Within HSE06 on r2SCAN geometries, a Ga atom (bonded to 4 O; 3.91 Å from the defect) at an O vacancy (charge +2; the missing O was bonded to 3 In and 1 Ga; nearest metals In at 2.1 Å, Ga at 2.3 Å, In at 2.5 Å, In at 3.0 Å and Ga at 3.3 Å) in InGaZnO4 in the amorphous phase (remark: such values missed their lab check; a learned potential made the glass; includes a lasting rearrangement of the glass) is found to have a quadrupole coupling C_Q of ⁷¹Ga of 19.7 MHz.